{"formula": "intermetallic La2Au", "sg": "P-3m1", "xc": "DFT-HSE06", "remark": "without LO-TO splitting", "highest zone-center phonon [cm⁻¹]": 99}